Rh3Al (space group No. 59) by r2SCAN meta-GGA → mass density 10.15 g/cm³, average distance from each atom to its closest neighbor 2.660 angstrom, cell parameter a 4.378 angstrom, unit-cell parameter b 5.442 angstrom, c lattice constant 4.610 angstrom, ⟨d⟩ from the Rh site to its 12 NNs 2.689 angstrom [lab value: Rh3Al (phase not stated): density 10.089 g/cm³ (X-ray)]
Cs2HfF6 (space group Fm-3m) by r2SCAN meta-GGA → mass density 4.789 g/cm³, average distance from each atom to its closest neighbor 2.273 angstrom, cell parameter a 9.183 angstrom, ⟨d⟩ from the Hf site to its 6 NNs 1.990 angstrom
MgMn2Hg2Te5 (space group No. 8), alternating spin-up and spin-down (010) planes by r2SCAN meta-GGA → mass density 5.812 g/cm³, average distance from each atom to its closest neighbor 2.761 angstrom
RuP4 (ruthenium tetraphosphide) (space group No. 20) by HSE06 hybrid DFT → mass density 4.891 g/cm³, average distance from each atom to its closest neighbor 2.201 angstrom, cell parameter a 5.110 angstrom, unit-cell parameter b 10.56 angstrom, c lattice constant 5.660 angstrom, ⟨d⟩ from the Ru site to its 6 NNs 2.349 angstrom [lab value: RuP4 (r (CdP4 type), P21/c): density 4.86 g/cm³ (298 K, X-ray density)]
PbLa2ZrO6 (space group R32) by r2SCAN meta-GGA → mass density 6.383 g/cm³, average distance from each atom to its closest neighbor 2.181 angstrom, cell parameter a 6.227 angstrom, c lattice constant 15.62 angstrom, ⟨d⟩ from the La site to its 6 NNs 2.423 angstrom
SnI4 (tin(IV) iodide) (space group No. 121) by r2SCAN+D3(BJ) → mass density 4.494 g/cm³, average distance from each atom to its closest neighbor 2.685 angstrom, cell parameter a 6.209 angstrom, c lattice constant 12.01 angstrom, ⟨d⟩ from the Sn site to its 4 NNs 2.685 angstrom [lab value: SnI4 (cubic, Pa-3): density 4.46 g/cm³]
ScPb2TaO6 (space group No. 87), under an applied pressure of 6 GPa by HSE06 hybrid DFT → mass density 9.474 g/cm³, average distance from each atom to its closest neighbor 2.111 angstrom, shortest Pb nearest-neighbor distance 2.604 angstrom
ZrTaSi (space group No. 189) by r2SCAN meta-GGA → mass density 9.282 g/cm³, average distance from each atom to its closest neighbor 2.689 angstrom, cell parameter a 7.041 angstrom, c lattice constant 3.753 angstrom, ⟨d⟩ from the Ta site to its 12 NNs 2.937 angstrom
MgZrCoIn (space group No. 216) by r2SCAN meta-GGA → mass density 7.083 g/cm³, average distance from each atom to its closest neighbor 2.803 angstrom, cell parameter a 6.473 angstrom, ⟨d⟩ from the Co site to its 8 NNs 2.803 angstrom
K3Rb3H4Br2 (space group No. 5) by HSE06 hybrid DFT → mass density 2.407 g/cm³, average distance from each atom to its closest neighbor 2.970 angstrom, cell parameter a 7.729 angstrom, unit-cell parameter b 13.29 angstrom, c lattice constant 7.725 angstrom, conventional unit cell angle β 110.9 degrees
MgPbSnTe3 (space group P3m1) by r2SCAN meta-GGA → mass density 6.486 g/cm³, average distance from each atom to its closest neighbor 3.105 angstrom, cell parameter a 4.448 angstrom, c lattice constant 10.95 angstrom, ⟨d⟩ from the Te site to its 6 NNs 3.154 angstrom
Sb4O2S2TeSe (space group No. 2), P-1 chemical order, 67% hetero-pairs by r2SCAN+D3(BJ) → mass density 5.517 g/cm³, average distance from each atom to its closest neighbor 2.332 angstrom, cell parameter a 6.104 angstrom, unit-cell parameter b 8.188 angstrom, c lattice constant 10.85 angstrom
RbNaCdTe2 (space group No. 8) by DFT (PBEsol) → mass density 4.575 g/cm³, average distance from each atom to its closest neighbor 3.066 angstrom, cell parameter a 13.43 angstrom, unit-cell parameter b 13.45 angstrom, c lattice constant 8.360 angstrom, conventional unit cell angle β 113.7 degrees
Nb3Ir3Ge2Si (space group P-62m) by DFT (PBEsol) → mass density 12.58 g/cm³, average distance from each atom to its closest neighbor 2.530 angstrom, cell parameter a 6.438 angstrom, c lattice constant 3.783 angstrom, ⟨d⟩ from the Ir site to its 12 NNs 2.762 angstrom
Sc5Sb4Se (space group I4/m) by r2SCAN meta-GGA → mass density 5.372 g/cm³, average distance from each atom to its closest neighbor 2.865 angstrom, cell parameter a 9.164 angstrom, c lattice constant 5.820 angstrom, ⟨d⟩ from the Se site to its 6 NNs 2.859 angstrom
Ag2TiSSe2 (space group Cmc21) by r2SCAN meta-GGA → mass density 5.255 g/cm³, average distance from each atom to its closest neighbor 2.406 angstrom, cell parameter a 11.81 angstrom, unit-cell parameter b 7.024 angstrom, c lattice constant 6.909 angstrom, ⟨d⟩ from the Ti site to its 4 NNs 2.353 angstrom
YLuIn2O6 (space group No. 164) by HSE06 hybrid DFT → mass density 7.005 g/cm³, average distance from each atom to its closest neighbor 2.142 angstrom, cell parameter a 3.610 angstrom, c lattice constant 12.38 angstrom, ⟨d⟩ from the In site to its 5 NNs 2.098 angstrom
Nb4CrOsB4 (space group No. 83) by DFT (PBEsol) → mass density 9.536 g/cm³, average distance from each atom to its closest neighbor 2.184 angstrom, cell parameter a 5.910 angstrom, c lattice constant 3.276 angstrom, ⟨d⟩ from the Os site to its 12 NNs 2.633 angstrom
Sn4H8N2S2 (space group No. 15) by r2SCAN+rVV10 → mass density 3.654 g/cm³, average distance from each atom to its closest neighbor 1.769 angstrom, cell parameter a 14.27 angstrom, unit-cell parameter b 5.559 angstrom, c lattice constant 13.34 angstrom, conventional unit cell angle β 98.90 degrees
SrLi2SiTe4 (space group No. 23) by r2SCAN meta-GGA → mass density 4.386 g/cm³, average distance from each atom to its closest neighbor 2.713 angstrom, cell parameter a 7.479 angstrom, unit-cell parameter b 7.479 angstrom, c lattice constant 8.664 angstrom, ⟨d⟩ from the Li site to its 5 NNs 3.108 angstrom
Ta8Cr (space group I4/mmm) by DFT (PBEsol) → mass density 16.29 g/cm³, average distance from each atom to its closest neighbor 2.760 angstrom, cell parameter a 9.731 angstrom, c lattice constant 3.229 angstrom, ⟨d⟩ from the Ta site to its 8 NNs 2.816 angstrom
Sc2TiP3 (space group No. 164) by r2SCAN meta-GGA → mass density 3.631 g/cm³, average distance from each atom to its closest neighbor 2.582 angstrom, cell parameter a 3.669 angstrom, c lattice constant 9.048 angstrom, ⟨d⟩ from the P site to its 6 NNs 2.601 angstrom
stannite-type Cu2CoGeSe4 by r2SCAN meta-GGA (remark: not the ground state) → mass density 5.591 g/cm³, average distance from each atom to its closest neighbor 2.394 angstrom, cell parameter a 5.547 angstrom, c lattice constant 11.09 angstrom, ⟨d⟩ from the Co site to its 4 NNs 2.414 angstrom [lab value: density 5.55 g/cm³ (tetragonal)]
Sc4WMn5 (space group No. 123), alternating spin-up and spin-down (100) planes by DFT (PBEsol) → mass density 7.067 g/cm³, average distance from each atom to its closest neighbor 2.675 angstrom